We ran LAK on r2SCAN geometries on rhombohedral InGaZnO₄ (R3m) with Hf substituting for 11.1% of the In (1.4×10²¹ dopants per cm³) (crystalline, separate Ga and Zn layers, periodic dopants (q = 0, site sym. m), undoped r2SCAN cell, w/o SOC) (remark: not checked against measurements; another form is close in energy, and other methods may prefer it) and found that its rigid-band E_F − E_CBM of the pure host at equal electron concentration is 1.309 eV and its g(E_F) of the undoped host in the rigid-band model at equal electron concentration is 2.1e+21 per eV per cm³.
We ran HSE06 on r2SCAN geometries on heavily doped β-Ga₂O₃ (C2/m) in which Si occupies 2.5% of the Ga positions (N_Si = 9.5×10²⁰ cm⁻³) (ordered array of neutral impurities, 4 nearest-neighbor O, pure host's r2SCAN lattice, spin-orbit coupling neglected) (remark: not checked against measurements) and found that its ε_F − ε_c for the undoped host with a jellium background at matched electron concentration is 1.071 eV.
When ZnO (P63mc) with Al on 6.25% of the Zn sites (2.6×10²¹ cm⁻³) (periodic array of neutral dopants, at the undoped r2SCAN lattice, no spin-orbit coupling) is calculated with TASK on r2SCAN geometries (remark: not checked against measurements), the rigid-band E_F − E_CBM of the pure host at equal electron concentration is 1.711 eV and the g(E_F) of the undoped host in the rigid-band model at equal electron concentration is 3.2e+21 per eV per cm³.
When GaN:Te (P6₃mc) with [Te] = 6.1×10²⁰ cm⁻³ (1.39% of N sites) (non-SOC calculation, ordered array of neutral impurities, host at its undoped r2SCAN lattice constants) is calculated with r2SCAN (remark: not checked against measurements), the rigid-band E_F − E_CBM of the pure host at equal electron concentration is 0.968 eV and the g(E_F) of the undoped host in the rigid-band model at equal electron concentration is 1.3e+21 per eV per cm³.
We ran r2SCAN on SiGe (F-43m) with Bi on 0.926% of the Si sites (2.2×10²⁰ cm⁻³) (ordered alloy, periodic array of neutral dopants, at the undoped r2SCAN lattice, no spin-orbit coupling) (remark: not checked against measurements; the Fermi level is uncertain) and found that its ε_F − ε_c is 0.111 eV.
We ran TASK on r2SCAN geometries on 3C-SiC (F-43m) with As on 3.7% of the C sites (1.8×10²¹ cm⁻³) (periodic array of neutral dopants, at the undoped r2SCAN lattice, no spin-orbit coupling) (remark: not checked against measurements) and found that its rigid-band E_F − E_CBM of the pure host at equal electron concentration is 0.761 eV and its g(E_F) of the undoped host in the rigid-band model at equal electron concentration is 4e+21 per eV per cm³.
We ran TASK on r2SCAN geometries on crystalline InGaZnO₄ (R3m) containing 4.9×10²⁰ cm⁻³ of substitutional Si on 4% of the In positions (Ga/Zn layer-ordered crystal, periodic neutral dopants, pristine r2SCAN cell, no SOC) (remark: not checked against measurements) and found that its ε_F − ε_c is 0.711 eV.
We ran LAK on r2SCAN geometries on crystalline germanium (Fd-3m) with 6.8×10²⁰ cm⁻³ of antimony impurities occupying 1.56% of the lattice sites (periodically doped with neutral impurities, r2SCAN cell parameters from before doping, excluding SOC, CB edge read at the L point) (remark: not checked against measurements) and found that its rigid-band E_F − E_CBM of the pure host at equal electron concentration is 0.374 eV and its g(E_F) of the undoped host in the rigid-band model at equal electron concentration is 4.8e+21 per eV per cm³.
When As-doped 4H-SiC (P6₃mc, 1.0×10²¹ cm⁻³, 2.08% of C sites substituted) (charge-neutral periodic doping, hexagonal site bonded to 4 silicon atoms, cell fixed to the undoped r2SCAN lattice, dopant site symmetry 3m, no spin-orbit interaction) is calculated with r2SCAN (remark: not checked against measurements; another form is close in energy, and other methods may prefer it), the ε_F − ε_c for the undoped host with a jellium background at matched electron concentration is 0.332 eV.
We ran HSE06 on r2SCAN geometries on Sb-doped SiGe (F-43m, 7.3×10²⁰ cm⁻³, 3.12% of Si sites substituted) (ordered alloy, periodically repeated neutral dopants, lattice constants fixed at the undoped r2SCAN values, no SOC) (remark: not checked against measurements) and found that its ε_F − ε_c is 0.236 eV.
When Si₃Ge:P (host space group P-4m2, [P] = 7.5×10²⁰ cm⁻³, 2.08% of Si sites) (ordered alloy, periodic array of neutral dopants, site beside 4 Si, at the undoped r2SCAN lattice, site symmetry -42m, no spin-orbit coupling) is calculated with TASK on r2SCAN geometries (remark: not checked against measurements; another form is close in energy, and other methods may prefer it; the sampled k-points may miss some valleys), the ε_F − ε_c is 0.424 eV.
When rhombohedral InGaZnO₄ (R3m) with Zr substituting for 11.1% of the Ga (1.4×10²¹ dopants per cm³) (Ga/Zn layer-ordered crystal, periodic neutral dopants, pristine r2SCAN cell, no SOC) is calculated with HSE06 on r2SCAN geometries (remark: not checked against measurements), the ε_F − ε_c for the undoped host with a jellium background at matched electron concentration is 1.374 eV.
We ran HSE06 on r2SCAN geometries on Ge-doped GaAs (F-43m, 6.9×10²⁰ cm⁻³, 3.12% of Ga sites substituted) (non-SOC calculation, ordered array of neutral impurities, host at its undoped r2SCAN lattice constants) (remark: not checked against measurements) and found that its rigid-band E_F − E_CBM of the pure host at equal electron concentration is 0.740 eV and its g(E_F) of the undoped host in the rigid-band model at equal electron concentration is 4.4e+21 per eV per cm³.
When Si3Ge (P-4m2) with As on 3.12% of the Ge sites (3.8×10²⁰ cm⁻³) (ordered alloy, periodic array of neutral dopants, at the undoped r2SCAN lattice, no spin-orbit coupling) is calculated with LAK on r2SCAN geometries (remark: not checked against measurements; the sampled k-points may miss some valleys), the ε_F − ε_c is 0.277 eV.
We ran r2SCAN on heavily phosphorus-doped 3C-SiC (F-43m, doping concentration 1.8×10²¹ cm⁻³, 3.7% C-site substitution) (non-SOC calculation, ordered array of neutral impurities, host at its undoped r2SCAN lattice constants) (remark: not checked against measurements) and found that its rigid-band E_F − E_CBM of the pure host at equal electron concentration is 0.711 eV and its g(E_F) of the undoped host in the rigid-band model at equal electron concentration is 4.3e+21 per eV per cm³.
We ran r2SCAN on Cl-substituted In₂O₃ (Ia-3, 4.17% of the O sublattice, dopant concentration 1.9×10²¹ cm⁻³) (non-SOC calculation, ordered array of neutral impurities, host at its undoped r2SCAN lattice constants) (remark: not checked against measurements) and found that its ε_F − ε_c is 1.672 eV.
We ran r2SCAN on La-substituted ZnO (P63mc, Zn-site dopant fraction 6.25%, dopant concentration 2.6×10²¹ cm⁻³) (non-SOC calculation, ordered array of neutral impurities, host at its undoped r2SCAN lattice constants) (remark: not checked against measurements; the Fermi level is uncertain) and found that its ε_F − ε_c is 1.687 eV.
When heavily nitrogen-doped 3C-SiC (F-43m, doping concentration 1.8×10²¹ cm⁻³, 3.7% C-site substitution) (non-SOC calculation, ordered array of neutral impurities, host at its undoped r2SCAN lattice constants) is calculated with LAK on r2SCAN geometries (remark: not checked against measurements), the ε_F − ε_c for the undoped host with a jellium background at matched electron concentration is 0.699 eV.
When rhombohedral InGaZnO₄ (R3m) with Hf substituting for 25% of the Zn (3.1×10²¹ dopants per cm³) (Ga/Zn layer-ordered crystal, periodic neutral dopants, pristine r2SCAN cell, no SOC) is calculated with HSE06 on r2SCAN geometries (remark: not checked against measurements), the rigid-band E_F − E_CBM of the pure host at equal electron concentration is 2.748 eV and the g(E_F) of the undoped host in the rigid-band model at equal electron concentration is 5.3e+21 per eV per cm³.
When P63mc 4H-SiC with 0.781% substitution of Si by Sb (3.8×10²⁰ cm⁻³) (charge-neutral periodic doping, hexagonal site bonded to 4 carbon atoms, cell fixed to the undoped r2SCAN lattice, dopant site symmetry 3m, no spin-orbit interaction) is calculated with r2SCAN (remark: not checked against measurements; another form is close in energy, and other methods may prefer it), the ε_F − ε_c is 0.210 eV.
We ran HSE06 on r2SCAN geometries on heavily tellurium-doped 3C-SiC (F-43m, doping concentration 1.5×10²¹ cm⁻³, 3.12% Si-site substitution) (periodically repeated neutral impurity with -43m point symmetry, at the pure host's r2SCAN lattice constants, SOC not included) (remark: not checked against measurements; another form is close in energy, and other methods may prefer it) and found that its ε_F − ε_c for the undoped host with a jellium background at matched electron concentration is 1.010 eV.
When Si₃Ge:P (host space group P-4m2, [P] = 3.8×10²⁰ cm⁻³, 3.12% of Ge sites) (ordered alloy, periodically repeated neutral dopants, lattice constants fixed at the undoped r2SCAN values, no SOC) is calculated with r2SCAN (remark: not checked against measurements; the sampled k-points may miss some valleys), the ε_F − ε_c is 0.295 eV.
When heavily arsenic-doped 3C-SiC (F-43m, doping concentration 1.8×10²¹ cm⁻³, 3.7% Si-site substitution) (non-SOC calculation, ordered array of neutral impurities, host at its undoped r2SCAN lattice constants) is calculated with LAK on r2SCAN geometries (remark: not checked against measurements), the ε_F − ε_c is 0.688 eV.
We ran LAK on r2SCAN geometries on heavily doped β-Ga₂O₃ (C2/m) in which W occupies 1.67% of the Ga positions (N_W = 6.3×10²⁰ cm⁻³) (neutral dopants periodically arranged on C_s sites with 6-fold oxygen coordination, undoped lattice constants from r2SCAN, SOC omitted) (remark: not checked against measurements; dopant states pin the Fermi level, so the carrier count is an estimate) and found that its rigid-band E_F − E_CBM of the pure host at equal electron concentration is 0.231 eV and its g(E_F) of the undoped host in the rigid-band model at equal electron concentration is 5.2e+20 per eV per cm³.
We ran LAK on r2SCAN geometries on bulk SiGe (F-43m) in which Sb substitutes for 6.25% of the Ge (N_Sb = 1.5×10²¹ cm⁻³) (ordered alloy, periodically repeated neutral dopants, lattice constants fixed at the undoped r2SCAN values, no SOC) (remark: not checked against measurements; the sampled k-points may miss some valleys) and found that its ε_F − ε_c is 0.345 eV.
We ran LAK on r2SCAN geometries on β-Ga2O3 (C2/m) with Si on 4.17% of the Ga sites (1.6×10²¹ cm⁻³) (periodic array of neutral dopants, site beside 4 O, at the undoped r2SCAN lattice, site symmetry m, no spin-orbit coupling) (remark: not checked against measurements) and found that its ε_F − ε_c is 1.324 eV.
We ran r2SCAN on Sn-doped GaAs (F-43m, 8.1×10²⁰ cm⁻³, 3.7% of Ga sites substituted) (non-SOC calculation, ordered array of neutral impurities, host at its undoped r2SCAN lattice constants) (remark: not checked against measurements; the sampled k-points may miss some valleys) and found that its ε_F − ε_c is 0.772 eV.
When β-Ga2O3 (C2/m) with F on 1.67% of the O sites (9.5×10²⁰ cm⁻³) (periodic array of neutral dopants, site beside 3 Ga (1 of them tetrahedral), at the undoped r2SCAN lattice, site symmetry m, no spin-orbit coupling) is calculated with TASK on r2SCAN geometries (remark: not checked against measurements; another form is close in energy, and other methods may prefer it), the ε_F − ε_c for the undoped host with a jellium background at matched electron concentration is 0.976 eV.
When Te-doped GaAs (F-43m, 3.4×10²⁰ cm⁻³, 1.56% of As sites substituted) (non-SOC calculation, ordered array of neutral impurities, host at its undoped r2SCAN lattice constants) is calculated with TASK on r2SCAN geometries (remark: not checked against measurements; the sampled k-points may miss some valleys), the ε_F − ε_c for the undoped host with a jellium background at matched electron concentration is 0.538 eV.
When InAs (F-43m) with Si on 3.7% of the In sites (6.6×10²⁰ cm⁻³) (periodic array of neutral dopants, at the undoped r2SCAN+rVV10 lattice, no spin-orbit coupling) is calculated with r2SCAN (remark: not checked against measurements; the band is ill-defined at some k-points; the Fermi level is uncertain; the sampled k-points may miss some valleys), the ε_F − ε_c is 1.383 eV.
When β-Ga₂O₃:Sn (C2/m) with [Sn] = 1.6×10²¹ cm⁻³ (4.17% of the Ga sites) (neutral dopants periodically arranged on C_s sites with 6-fold oxygen coordination, undoped lattice constants from r2SCAN, SOC omitted) is calculated with HSE06 on r2SCAN geometries (remark: not checked against measurements), the rigid-band E_F − E_CBM of the pure host at equal electron concentration is 1.371 eV and the g(E_F) of the undoped host in the rigid-band model at equal electron concentration is 2.2e+21 per eV per cm³.
We ran TASK on r2SCAN geometries on β-Ga2O3 (C2/m) with Cl on 2.78% of the O sites (1.6×10²¹ cm⁻³) (periodic array of neutral dopants, site beside 3 Ga (1 of them tetrahedral), at the undoped r2SCAN lattice, site symmetry m, no spin-orbit coupling) (remark: not checked against measurements) and found that its ε_F − ε_c for the undoped host with a jellium background at matched electron concentration is 1.288 eV.